LaFe₂BiO₆ (lanthanum iron bismuth oxide) (#148) by PET-OMat-S (machine-learned potential) (remark: not the ground state) => bulk elastic modulus 120 GPa
Hf₂Zr₂NbS₁₀ (hafnium zirconium niobium sulfide) (#156), at 2 GPa by rev-vdW-DF2 => density of states within about 0.4 eV of the Fermi energy 0.216 states/eV per atom
B₄BiAsSb₂ (#38), (001)-plane biaxial strain: +1.6%, cell clamped out of plane by LAK => median optical excitation energy 5.009 eV
LaPtGaN (lanthanum platinum gallium nitride) (#129) by WC => density of states within about 0.2 eV of the Fermi energy 0.329 states/eV per atom